Formula & Symmetry & System & Theory & Result & observed \\
\hline
SrLaRu$_2$Si$_2$ (strontium lanthanum ruthenium silicide) & P4mm, tetragonal & - & PET-OMAD-S (machine-learned potential) & frequency of the lowest Γ-point optical mode (negative values denote imaginary frequencies) 108.2 1/cm & - \\
BaMgAg$_2$V$_2$O$_8$ & P$\bar{3}$, trigonal & +0.8% axial strain in the [0001] direction & GGA-PBEsol & theoretical band gap 2.8 eV & - \\
LiAlPb$_2$O$_6$ (lithium aluminum lead oxide) & R3, rhombohedral & - & r²SCAN & ΔE$_f$ -1.8 eV per atom & - \\
kesterite Cu$_2$ZnSnSe$_4$ & I$\bar{4}$, tetragonal & -3% axial strain in the [100] direction & r2SCAN0 & theoretical minimum direct energy gap 1.547 eV & unstrained Cu2ZnSnSe4 (kesterite, I-4): band gap 1.0 eV (approximate value) \\